Computed values

Crystal, Symmetry, System, Method, Remark, Result
Ga-Zn-O in the amorphous phase (Ga:Zn at. ratio 2:1), -, "O atom (bonded to 2 Ga and 1 Zn; 3.24 Å from the defect) at interstitial H (charge +1; as a hydroxyl; nearest metals Ga at 2.4 Å, Zn at 2.5 Å, Zn at 2.6 Å, Ga at 2.8 Å and Ga at 3.1 Å)", DFT-r2SCAN, such values missed their lab check; a learned potential made the glass, NQCC C_Q for ¹⁷O 5.02 MHz; EFG tensor asymmetry 0.28
AlRu, Pm-3m, B on Al's site near Al on Ru's site, DFT-r2SCAN, -, "ΔV_rel, 216-site supercell -4.1 Å^3; minimum interatomic distance between the defect atom and Ru 2.17 angstrom; QTAIM charge of the B defect atom -0.23 e"
gas-phase ligand-exchange reaction VOCl3 + SiH2I2 → VOCl2I + SiH2ClI, -, -, PBE0-D3(BJ)//ωB97X-D3(BJ), not checked against measurements, enthalpy change of the reaction at 298 K -10.8 kJ/mol
reaction CH3OH* → CH3* + OH* on Rh(211) precovered with 1.7 hfac per nm², -, "1.78 nm² cell, hfac: hexafluoroacetylacetonate", harmonic transition-state theory on RPBE//rev-vdW-DF2, the layer has a lower arrangement that the search missed; the search may have missed a lower arrangement of the layer, log10 k_f(200 °C) in s⁻¹ -2.3; log10 k_f(300 °C) in s⁻¹ 0.5; log10 k_f(400 °C) in s⁻¹ 2.4; log10 of the reverse reaction rate per site in s⁻¹ at unit coverages and 300 °C -5.6
SiC, F-43m, "interstitial Na at the C core of the 30° Shockley partial, Burgers vector 1/6⟨112⟩, line along ⟨110⟩, glide plane (111), core structure: glide set, with its core atoms paired along the line, one defect per 12.3 Å of line", DFT-r2SCAN, -, "distance between sodium and its closest atom in the bulk, charge +1 1.99 angstrom; Lowdin charge of Na, bulk defect in charge state +1 0.80 e"
reaction of the HF2⁻ anion with InF2(H2O)–OIn(OH)2(H2O) (model compound for In2O3) that cleaves the In–O linkage in water, -, "with 3 extra explicit water molecules and 1 M etchant, route where the new group first attaches to the metal", LC-ωPBE-D3(BJ)/SMD//B3LYP-D4, "this method missed its lab check; includes the metal's uptake of water; the metal may hold too few waters; forms with a further bridge, which can be much lower, were left out", Gibbs free energy of the reactant complex relative to the separated reactants at 25 °C -71.0 kJ/mol; ΔG‡(TS2) with respect to the separated reactants for In–F bond formation at 25 °C -48.9 kJ/mol; IM3 free energy (ΔG) measured from the separate reactants at 25 °C with a new group other than water attached to the metal before bond cleavage -44.1 kJ/mol
WN, Pm-3m, niobium-for-tungsten substitution (NbW), DFT-r2SCAN, -, "q_Bader(Nb) 1.73 e; Nb site moment, m(Nb) 0 μB; relaxation volume 1.8 Å^3; d_min(Nb-N) 2.09 angstrom"
amorphous In2O3, -, "O atom (bonded to 3 In; 3.34 Å from the defect) at interstitial H (charge -1; as a hydroxyl; nearest metals In at 2.4 Å, In at 2.6 Å, In at 2.6 Å, In at 2.9 Å and In at 2.9 Å)", DFT-r2SCAN, "such values missed their lab check; a learned potential made the glass; it may ionize in a larger cell; metals trap two of the electrons, and in HSE06 such forms are almost never as stable as charge +1; includes a lasting rearrangement of the glass", NQCC C_Q for ¹⁷O 4.19 MHz; EFG tensor asymmetry 0.52
8-formula-unit perovskite SrHfO3 cell containing 2 Bi in place of Sr and 1 vacant Sr site, -, "most stable of the arrangements considered, mechanically free, symmetry Pm, pseudocubic a, b, c from shortest to longest", DFT-PBEsol, "not checked against measurements; the cell is polar, so this may be a frozen ferroelectric's response; includes local shifts around the defects", ionic contribution to the polarization based on formal charges 9.0 μC/cm2
"hydroxylated hexagonal La2O3(0001), with 10.0 OH per nm²", -, "etch step HBr(g) → Br (on 2 La) + H (on 1 OH) (HBr splitting its H-Br bond, starting over La and O), computational cell spanning 1.20 nm² in the surface plane", RPBE//r²SCAN+rVV10, "not checked against measurements; other bonds change too; the surface has many forms, and lower ones may exist; the surface is metastable, as it has a lower form", "ΔE of the same dissociation, separated reactants to lowest-energy product found, bonding not necessarily as in the equation -1.55 eV"
CH3CH2I(ad) → C2H5(ad) + I(ad) on Mo(110) with toluene precoverage 1.1 nm⁻², -, 1.75 nm² of surface per periodic cell, harmonic transition-state theory on optB88-vdW//rev-vdW-DF2, the same calculation in rev-vdW-DF2 missed its lab check on clean surfaces' barriers; further bonds break past the saddle, log10 k_f(200 °C) in s⁻¹ 12.4; log10 k_f(300 °C) in s⁻¹ 12.4; log10 k_f(400 °C) in s⁻¹ 12.5; log10 of the reverse reaction rate per site in s⁻¹ at unit coverages and 300 °C -4.5
Sn on Si's site near the interface of SiO2 on Si0.75Ge0.25(001) strained to Si, -, "4-coordinated site (all O) in amorphous SiO2, 1.1 Å away from interface 1", HISS, one site in one model; the same calculation in HSE06 missed its lab check, "effective electron correlation energy, U_eff, of the defect in charge state -1 -1.15 eV"
coherent epitaxial film of Al0.25Ga0.75N on the (0001) surface of GaN, -, Al atom (bonded to 4 N at 1.84 to 2.21 Å; 2.7 Å from the defect's centre; 3.4 Å into the Al0.25Ga0.75N from the interface at the Ga face (0001) of GaN) at an N vacancy (charge +3; 6.1 Å into the Al0.25Ga0.75N from the interface at the Ga face (0001) of GaN) in a stack, PBEsol ΔSCF on HSE06 geometries, atoms' shifts narrowly missed their lab check; one small model of the interface; the alloy is an ordered stand-in; the frozen core made Al's shifts 12% off in test molecules, "Al 2p BE shift vs. the same atom without the defect 1.42 eV; initial-state component of the Al 2p CLS vs. the same atom in the defect-free cell 1.44 eV; screening part of the defect-induced Al 2p core-level shift (same atom, with vs. without the defect) -0.02 eV"
short-circuited IrO2(100)/Pca2_1-Hf0.5Zr0.5O2(001)/IrO2(100) heterostructure with each electrode terminated by its O plane, -, "8 cation planes thick, ordered alloy, rutile IrO2 strained to fit the film, abrupt single-domain model, polarization counted from cubic fluorite, with 1/2 O added and 1/2 H added for each outermost cation at its top interface, polarized toward the top interface", TASK on r²SCAN+rVV10 geometries, not checked against measurements; sensitive to spin; the reference film became distorted at an interface, "shift in the top-electrode electron injection barrier, referenced to the stoichiometric interface 2.11 eV"
"hydroxylated α-cristobalite SiO2(101) (single silanols, 4.9 OH/nm²)", -, "band of the O-H stretch of hydrogen-bonded OH bonded to Al and Si (one mode per cell) at the reacting site after the step O-SiMe3* + AlCl3 → O-AlCl2* + SiMe3Cl (earlier: SiMe3(NMe2) binds at O-H and loses NMe2 as HNMe2), cell covering 1.6 square nanometres", r²SCAN+rVV10, such values missed their lab check in r2SCAN+rVV10; the product may have lower forms, "harmonic wavenumber 3352 cm-1; harmonic freq. (deuterated, H → D) 2441 cm-1"
zinc-blende GaP, F-43m, "Li on Ga's site, charge -1, spin 1/2, about C3v symmetry, nucleus: P with 4 Ga at 2.36 to 2.38 Å, 3.75 Å from the atom with the most spin, mean of 3 alike", DFT-HSE06, -, Voronoi spin population of the atom 0.051 electrons; integrated s spin density inside the atomic PAW sphere 0.002 electrons; spin-up minus spin-down p occupation in the atom's PAW sphere 0.032 electrons
Au, Fm-3m, "S_Au at the 60° 1/2⟨110⟩ dislocation, b = 1/2⟨110⟩, ξ ∥ ⟨110⟩, (111) glide plane, defect repeated periodically every 8.7 Å along the line", DFT-PBEsol, the same calculation in r2SCAN missed its lab check in other metals, "defect–dislocation binding energy, positive for attraction 0.27 eV"
NH3 attack on a MoO2(OH)-OMoO2OH cluster representing MoO3 with Mo–O bond rupture in aqueous medium, -, "with 3 extra explicit water molecules and 1 M etchant, route where the new group first attaches to the metal", ωB97M-V/C-PCM//B3LYP-D4, "this method missed its lab check; B3LYP-D4 and ωB97M-V disagree, so the saddle may be misplaced; the metal has fewer neighbors than in many solids, so may react far more easily than its film; the metal may hold too few waters; ωB97M-V's barriers on metals are below measured ones; forms with a further bridge, which can be much lower, were left out", Gibbs free energy of activation ΔG‡ at 25 °C for the greatest climb from the reactants or any previously reached minimum 55.4 kJ/mol; log10 of the per-bond transition state theory rate in s⁻¹ at 25 °C in 1 M etchant 3.1
cassiterite (SnO2), -, "cadmium-for-tin substitution (CdSn), M_tot = 3 μ_B at q = +1, M_tot = 2 μ_B at q = 0, metastable state at q = 0", DD-r²SCAN, "such barriers missed their lab check, and real ones can be far lower", "Marcus barrier for electron capture in charge state +1 2.15 eV; classical barrier for hole capture at charge state 0 (configuration-coordinate diagram) 0.05 eV; ΔE_b for h⁺ capture (Marcus), initial charge state 0 0.03 eV"
Si(001) with a SiO2 interlayer under HfO2 (model 2), -, O atom (bonded to 2 Si at 1.63 to 1.64 Å with an angle of 151°; 2.0 Å from the defect's centre; 0.1 Å into the Si from the Si/SiO2 interface at the channel's lower face) at a Si dangling bond (backed by two Si and one O) with added F (charge 0; at the Si/SiO2 interface at the channel's lower face) in a stack, PBEsol ΔSCF on HSE06 geometries, atoms' shifts narrowly missed their lab check; one small model of the interface, "O 1s BE shift vs. the same atom without the defect 0.14 eV; initial-state component of the O 1s CLS vs. the same atom in the defect-free cell 0.11 eV; screening part of the defect-induced O 1s core-level shift (same atom, with vs. without the defect) 0.03 eV"
"CH4 adsorption on the bare tetragonal-phase SrTiO3(001) slab, TiO2 termination", -, "molecular adsorption, coverage 0.83 nm⁻²", RPBE-D3//r²SCAN+rVV10, the real surface's reconstruction is left out, adsorbate binding energy E_b (more negative = stronger binding) -0.20 eV
the reaction Ir(MeCp)(cod)* → Ir(cyclo[CCH2CH2CHCHCH2CH2CH])(MeCp)* + H* on Ir(111) precovered with 5.0 O per nm², -, "1.61 nm² cell, cod: 1,5-cyclooctadiene", r²SCAN+rVV10//rev-vdW-DF2, "the same calculation in rev-vdW-DF2 missed its lab check on clean surfaces' barriers; an adsorbate's ring lies on the surface, and has nearly left its metal", reverse barrier referenced to the products adsorbed separately 2.98 eV
amorphous Ga2O3, -, "O atom (of a hydroxyl; neighbours Ga at 1.89 Å (which has 4 O), Ga at 2.00 Å (4 O); H at 1.035 Å; 1.03 Å from the defect) at an O vacancy holding two H (charge +2; as one H on metal and a hydroxyl; the missing O was bonded to 3 Ga; nearest metals Ga at 1.8 Å, Ga at 1.8 Å, Ga at 2.3 Å, Ga at 2.9 Å and Ga at 3.3 Å)", LAK on r²SCAN geometries, such values missed their lab check; a learned potential made the glass, NQCC C_Q for ¹⁷O 5.31 MHz; EFG tensor asymmetry 0.31
In-Ga-O in the amorphous phase (In:Ga at. ratio 1:5), -, "Ga atom (bonded to 4 O; to 5 O without the defect; 2.06 Å from the defect) at an O vacancy (charge +2; the missing O was bonded to 3 Ga; nearest metals Ga at 2.1 Å, Ga at 2.4 Å, Ga at 3.0 Å, Ga at 3.1 Å and Ga at 3.6 Å)", DFT-r2SCAN, such values missed their lab check; a learned potential made the glass; includes a lasting rearrangement of the glass, C_Q(⁷¹Ga) -24.8 MHz; EFG tensor asymmetry 0.85